First-principles data

We ran LAK on r2SCAN geometries on a metal with a share of the trapped electrons at an O vacancy (charge 0) in low-density amorphous InGaZnO4 (5.53 g/cm³) (remark: such values missed their lab check; a learned potential made the glass; some sites may ionize in a larger cell; some sites include a lasting rearrangement of the glass) and found that its ⁷¹Ga nuclear quadrupole coupling constant C_Q (mean absolute value, 23 sites with Ga in that position) is 17.2 MHz, its ⁷¹Ga nuclear quadrupole coupling constant C_Q (smallest absolute value, 23 sites with Ga in that position) is 4.1 MHz, its largest magnitude of the ⁷¹Ga quadrupole coupling constant C_Q over 23 sites where the metal is Ga is 28.0 MHz and its 1σ dispersion of the absolute quadrupole coupling constant C_Q of gallium-71 over 23 sites occupied by gallium is 6.0 MHz.